Relaxed structures from a DFT study of interstitial O near the interface of Si4O5N2 on Si(001)

They can include metastable forms and reference structures, such as a clean host or a free molecule. Learned potentials proposed many of the starting structures, and made any amorphous part.

A periodic cell (H12N44O109Si308, charge -2), relaxed in HSE06:
473
Lattice="11.5491 11.5491 0 -11.5491 11.5491 0 -0.5436 -0.5228 28.8671" pbc="T T T"
O -0.617 7.312 0.117
O -0.633 18.85 0.174
O -8.242 11.32 0.35
O 3.306 11.324 0.35
O -11.152 11.353 0.34
O 0.392 11.359 0.333
Si -1.25 11.418 0.516
Si 10.305 11.418 0.529
Si -2.224 3.842 0.566
O 5.151 6.041 0.615
Si -6.599 11.251 0.628
Si 4.948 11.255 0.626
Si -2.248 15.39 0.593
O 5.158 17.586 0.618
Si 2.207 3.577 0.654
Si -6.969 7.544 0.676
Si 4.578 7.553 0.67
Si 2.2 15.12 0.652
Si 5.192 14.849 0.837
Si -6.357 14.852 0.824
Si -2.05 7.455 0.968
Si 2.28 7.594 1.037
Si -2.077 19.002 1.006
Si 2.28 19.139 1.042
Si -9.697 11.356 1.145
Si 1.847 11.357 1.137
Si -1.983 13.337 1.831
Si 9.574 13.345 1.827
O -5.992 8.081 1.862
O 5.56 8.083 1.857
Si 1.805 5.531 2.042
Si -1.985 9.573 1.968
Si 9.557 9.578 1.982
Si 1.796 17.075 2.04
Si -6.063 13.018 2.131
Si 5.487 13.014 2.137
Si -6.081 16.796 2.052
Si 5.476 16.794 2.057
Si -2.147 5.53 2.213
Si -9.7 13.39 2.238
Si 1.845 13.387 2.237
Si -2.179 17.073 2.241
Si -6.011 9.671 2.303
Si 5.537 9.673 2.298
Si 1.82 9.429 2.396
Si 1.822 20.976 2.401
Si -3.967 13.272 3.27
Si 7.587 13.274 3.267
Si -0.184 1.863 3.421
Si -4.137 5.608 3.415
Si -0.139 5.562 3.437
Si -3.924 9.651 3.396
Si 7.617 9.655 3.404
Si -0.188 13.41 3.421
Si -0.149 17.108 3.437
Si -4.162 17.158 3.435
Si 3.652 5.565 3.524
Si -0.207 9.457 3.527
Si 3.651 17.112 3.52
Si -0.207 21.004 3.532
Si -7.844 13.277 3.637
Si 3.703 13.276 3.637
Si -7.855 9.57 3.756
Si 3.693 9.571 3.751
Si -4.044 7.609 4.71
Si 7.495 7.614 4.719
Si -4.054 15.198 4.745
Si 7.504 15.202 4.737
Si -0.19 7.5 4.821
Si -3.965 11.484 4.823
Si -0.184 11.451 4.793
Si 7.584 11.49 4.826
Si 11.367 11.451 4.793
Si -0.193 19.045 4.824
Si -0.168 3.705 4.868
Si 3.698 7.519 4.886
Si -7.848 15.236 4.926
Si 3.702 15.235 4.925
Si -0.171 15.252 4.869
Si 3.699 19.064 4.886
Si -7.906 11.454 5.062
Si 3.642 11.453 5.061
Si -2.138 7.533 6.142
Si -2.143 19.08 6.144
Si -2.132 3.699 6.169
Si 1.747 3.683 6.245
Si 1.735 7.534 6.197
Si -5.905 7.554 6.189
Si 5.638 7.559 6.196
Si -5.889 11.427 6.229
Si -2.073 11.446 6.198
Si 5.659 11.43 6.229
Si 9.478 11.445 6.199
Si -5.905 15.22 6.226
Si -2.136 15.247 6.17
Si 1.747 15.23 6.243
Si 5.649 15.223 6.219
Si 1.736 19.082 6.194
Si -9.881 11.438 6.263
Si 1.668 11.434 6.262
Si -2.126 5.63 7.543
Si -2.104 9.48 7.514
Si 1.708 9.474 7.543
Si 9.442 9.478 7.514
Si -2.133 17.176 7.546
Si 1.708 21.024 7.54
Si 1.72 1.782 7.623
Si -5.898 5.626 7.557
Si 1.743 5.628 7.586
Si -5.93 9.48 7.556
Si 5.614 9.485 7.56
Si -5.926 13.314 7.604
Si -2.1 13.342 7.581
Si 1.721 13.328 7.621
Si 5.627 13.319 7.601
Si 9.454 13.341 7.58
Si -5.906 17.176 7.559
Si 1.745 17.175 7.582
Si -4.009 5.633 8.949
Si -0.196 5.63 8.934
Si 3.694 5.633 8.923
Si -7.902 9.494 8.872
Si -4.01 9.49 8.914
Si -0.193 9.484 8.909
Si 3.646 9.494 8.877
Si 7.536 9.488 8.914
Si -7.874 13.302 8.929
Si 3.678 13.298 8.926
Si -0.197 17.179 8.926
Si 3.698 17.179 8.916
Si -0.194 21.035 8.905
Si -0.188 1.781 8.969
Si -4.018 13.308 8.955
Si -0.189 13.324 8.965
Si 7.537 13.307 8.952
Si -4.021 17.179 8.951
Si -0.18 -0.164 10.317
Si -4.016 3.688 10.275
Si -0.178 3.697 10.308
Si -7.892 7.593 10.252
Si -4.012 7.582 10.283
Si -0.176 7.586 10.279
Si 3.654 7.594 10.262
Si 7.522 7.579 10.284
Si -7.895 11.378 10.287
Si -4.027 11.387 10.329
Si -0.179 11.383 10.32
Si 3.654 11.376 10.291
Si 7.519 11.384 10.326
Si -7.873 15.228 10.268
Si -4.041 15.236 10.282
Si -0.179 15.244 10.293
Si 3.684 15.224 10.261
Si -0.181 19.134 10.27
Si -2.112 3.649 11.635
Si 1.767 3.662 11.649
Si -2.085 7.607 11.639
Si -5.966 7.659 11.599
Si 5.574 7.654 11.617
Si -5.965 15.242 11.638
Si -2.12 15.194 11.609
Si 1.767 15.202 11.632
Si 5.607 15.236 11.613
Si 1.741 19.104 11.647
Si -2.095 19.153 11.624
Si 1.742 7.557 11.663
Si -9.793 11.375 11.69
Si -5.991 11.39 11.665
Si -2.096 11.386 11.693
Si 1.758 11.369 11.695
Si 5.56 11.375 11.667
Si 9.451 11.391 11.688
Si -6.008 5.693 12.832
Si -2.078 17.161 12.835
Si -2.058 5.621 12.862
Si 5.512 5.699 12.87
Si 1.749 5.591 12.979
Si -6.002 13.313 13.017
Si -2.117 13.315 13.046
Si 5.573 13.309 12.991
Si 1.747 17.132 12.954
Si -2.111 1.755 13.066
Si 1.738 1.752 13.064
Si -9.756 9.453 13.075
Si -5.932 9.517 13.102
Si -2.094 9.487 13.094
Si 1.795 9.452 13.095
Si 5.599 9.508 13.125
Si 9.434 9.486 13.073
Si 1.741 13.3 13.057
Si -4.038 5.773 14.036
Si -4.044 17.315 14.035
Si -0.225 16.982 14.242
Si -0.206 5.455 14.283
Si 3.669 5.691 14.347
Si 3.693 17.215 14.283
Si -0.189 1.712 14.449
Si -0.148 9.411 14.432
Si 7.468 13.245 14.382
Si -4.083 13.27 14.367
Si -0.199 13.251 14.429
Si -7.889 13.368 14.444
Si 3.691 13.358 14.401
Si -0.167 20.958 14.39
Si -7.838 9.448 14.509
Si -4.002 9.62 14.512
Si 7.544 9.604 14.52
Si 3.699 9.437 14.55
Si -4.23 3.841 15.257
Si -4.234 15.401 15.278
Si -0.146 18.903 15.525
Si -0.112 7.362 15.596
Si -4.029 7.539 15.588
Si 7.512 7.522 15.59
Si 3.602 15.349 15.709
Si 3.57 3.815 15.765
Si -7.817 7.457 15.847
Si -11.751 11.301 15.796
Si -0.167 11.328 15.812
Si -7.817 11.435 15.798
Si 3.747 11.459 15.778
Si -0.278 15.156 15.822
Si -0.269 3.617 15.85
Si 3.684 7.467 15.948
Si -3.922 11.538 16.038
Si 7.582 11.5 16.075
Si -2.505 3.839 16.733
H 1.757 13.383 16.712
Si -2.498 15.384 16.745
Si -2.084 7.06 16.787
Si -5.948 15.979 16.786
Si 5.612 15.971 16.764
Si -2.084 18.598 16.778
Si -5.781 6.77 16.932
Si 1.782 11.895 16.935
Si 1.683 18.404 16.892
Si 5.76 6.784 16.958
Si -9.808 11.681 16.999
H -9.829 13.179 17.021
Si 1.702 15.916 17.038
Si 1.676 4.382 17.128
Si 1.64 6.92 17.114
Si -5.971 11.482 17.296
Si 5.526 11.46 17.348
N -2.317 5.404 17.392
N -2.273 16.947 17.421
Si -1.866 11.48 17.473
Si 9.653 11.473 17.465
O -3.275 2.72 17.737
O -3.273 14.278 17.753
O -6.199 10.08 18.178
O 5.25 10.072 18.226
O 1.383 19.335 18.216
O -2.221 10.14 18.289
O -5.529 15.464 18.319
O 6.021 15.465 18.3
N -1.814 7.58 18.418
O 1.302 7.868 18.373
O 9.465 10.187 18.436
N -5.914 12.857 18.417
N 5.635 12.866 18.425
N -1.813 19.152 18.41
O -1.344 1.068 18.529
O -5.315 6.917 18.495
O 6.303 6.935 18.503
O 2.014 15.329 18.537
O 1.952 3.609 18.553
O -1.346 12.585 18.569
Si -4.668 14.115 18.593
Si 6.881 14.115 18.583
Si -1.895 5.955 18.947
Si -1.872 17.532 18.959
Si -9.714 11.418 19.33
Si 1.808 11.597 19.253
Si -2.195 8.935 19.386
Si -2.182 20.457 19.419
O -0.537 5.249 19.454
O -8.129 8.624 19.539
Si -7.12 9.9 19.529
O -0.439 16.989 19.474
Si 4.311 9.927 19.604
N -7.999 11.393 19.586
N 3.525 11.478 19.599
O 3.329 8.665 19.737
N 1.071 10.184 19.708
Si 1.816 19.874 19.669
Si -7.022 12.815 19.782
Si 4.513 12.866 19.79
N 1.021 1.36 19.916
Si -4.445 7.04 19.87
N 1.019 13.118 19.875
Si -4.422 18.599 19.894
Si -0.706 1.241 20.03
Si 1.874 2.906 20.021
Si 1.688 8.326 19.958
N -3.806 8.638 19.955
N 7.779 8.657 20.014
N -10.365 9.927 20.033
Si 1.908 14.609 20.003
N -3.118 5.894 20.118
Si -0.673 12.768 20.084
O 7.39 13.85 20.086
O -4.174 13.85 20.097
N -3.075 17.46 20.147
O 1.619 6.534 20.41
N -8.098 13.989 20.557
N 3.476 14.098 20.557
Si 0.454 5.499 20.747
O -1.307 9.138 20.692
O 1.354 18.633 20.679
O -1.176 20.518 20.745
O -6.149 9.69 20.796
O 5.387 9.734 20.813
O -4.008 11.225 20.788
O 7.54 11.241 20.818
Si 0.435 17.242 20.821
O -1.424 2.402 20.902
H -5.44 6.825 20.926
H 6.128 6.829 20.941
O 10.584 11.459 20.897
O -1.425 13.983 20.899
O 1.146 3.995 21
Si -4.535 9.715 21.034
O -0.864 11.477 20.968
O 1.325 15.859 20.969
Si 6.979 9.742 21.061
Si 0.092 10.04 21.143
Si -4.506 12.707 21.221
Si 7.02 12.731 21.224
Si -0.098 21.682 21.165
N -6.189 12.672 21.327
N 5.345 12.72 21.338
O 0.968 8.589 21.412
Si -2.526 5.626 21.705
Si -2.536 17.165 21.749
N -0.793 5.842 21.98
N -0.801 17.423 22.043
H -8.63 11.996 22.097
H 2.864 12.12 22.11
Si -7.676 13.108 22.058
Si 3.859 13.189 22.066
O -2.909 4.132 22.201
O -2.882 15.669 22.243
Si -2.312 2.642 22.256
Si -2.285 14.162 22.266
O -3.583 13.19 22.453
O 7.96 13.2 22.451
O -3.455 6.65 22.568
O -4.243 9.241 22.57
O 7.304 9.246 22.589
O -3.46 18.207 22.585
O -10.994 10.334 22.653
O 0.625 10.681 22.662
Si -4.317 7.798 23.29
Si 7.224 7.803 23.315
O -5.91 7.42 23.366
O 5.642 7.414 23.382
O -1.415 2.418 23.573
H 1.587 5.319 23.617
O -7.596 13.567 23.625
O 3.978 13.63 23.642
O -1.376 13.922 23.576
Si -0.579 6.208 23.65
H 1.282 16.308 23.738
Si -0.589 17.711 23.728
O -0.809 7.789 24.007
Si -10.541 10.877 24.14
O -0.749 19.292 24.097
Si 1.045 10.962 24.158
H -4.464 4.391 24.328
N 0.861 5.513 24.294
O -8.311 8.079 24.348
O 3.239 8.078 24.348
N 0.858 17.011 24.327
O -9.047 11.489 24.375
O 2.562 11.521 24.432
H -4.449 15.924 24.364
O -1.858 5.56 24.451
O -1.897 17.09 24.474
O 0.035 0.527 24.593
Si -6.827 7.507 24.69
Si 4.713 7.514 24.699
O 0.12 12.134 24.82
Si -1.061 1.653 24.936
N -3.724 7.752 24.902
Si -7.968 12.59 24.905
Si 3.622 12.632 24.916
N -3.72 19.306 24.925
Si -1.052 13.207 24.982
N 0.892 9.495 25.079
N 0.889 21.03 25.122
N -4.41 4.954 25.164
N -4.423 16.507 25.188
Si -3.138 6.101 25.281
Si -0.631 8.773 25.28
Si -3.158 17.651 25.321
O -6.919 6.025 25.379
O 4.622 6.032 25.391
O -6.649 11.808 25.429
O 4.961 11.874 25.433
Si -0.63 20.304 25.36
Si -9.342 8.499 25.545
Si 2.193 8.512 25.53
O -1.763 9.912 25.456
O 9.796 9.905 25.47
O -2.343 12.47 25.637
O 9.227 12.461 25.636
N -6.168 8.617 25.83
N 5.379 8.626 25.835
Si 1.353 5.574 25.942
O -0.519 2.751 25.98
Si -4.484 8.834 26.02
Si 7.057 8.839 26.042
N -4.278 10.557 26.034
O -0.627 14.383 26.004
Si 1.352 17.105 25.976
N 7.281 10.559 26.052
O -8.497 13.521 26.12
O 3.078 13.542 26.142
Si -5.779 5.151 26.167
O 1.852 7.085 26.242
Si -5.798 16.703 26.179
O 1.815 18.631 26.226
Si -2.644 11.012 26.258
Si 8.91 11.011 26.272
O 2.482 4.489 26.386
O 2.493 16.045 26.414
O -0.635 7.902 26.65
O 2.956 9.388 26.649
O -8.583 9.371 26.662
Si -5.625 11.463 26.654
Si 5.942 11.486 26.67
O -0.642 19.475 26.743
N -6.441 15.234 26.803
N 5.125 15.241 26.816
N -2.666 6.171 26.915
N -2.666 17.729 26.947
N 0.003 5.253 26.968
Si -8.141 14.858 27
Si 3.427 14.866 27.023
N 0.014 16.82 27.028
Si -7.089 9.096 27.18
Si 4.443 9.115 27.174
Si -0.389 3.618 27.325
O -5.089 12.845 27.31
O 6.5 12.851 27.349
O -5.232 6.035 27.425
Si -1.076 6.525 27.376
Si -0.406 15.186 27.369
O -5.239 17.581 27.438
Si -1.079 18.074 27.437
O -4.085 8.386 27.538
O 7.455 8.387 27.558
Si -3.897 6.805 27.921
N -6.452 10.535 27.891
N 5.092 10.551 27.886
O -2.334 11.003 27.86
O 9.231 11.005 27.867
Si -5.47 14.304 27.93
Si 6.086 14.312 27.949
Si -3.91 18.357 27.947
O 0.718 2.863 28.218
O -7.173 7.9 28.247
O 4.372 7.92 28.248
O 0.723 14.396 28.204
O -1.665 3.587 28.29
O -1.635 15.191 28.39
O -4.118 3.445 28.525
H 1.221 7.302 28.547
O -4.101 14.96 28.485
H 1.217 18.855 28.554
N -8.355 14.555 28.722
N 3.196 14.562 28.739
